Compound, Space group, Method, Energy of mixing from Sn2Sb2Se5 and Sn2Sb2Te5 in the Cm structure [meV/atom]
Sn₂Sb₂Te₄Se, Cm, PBEsol, 13.00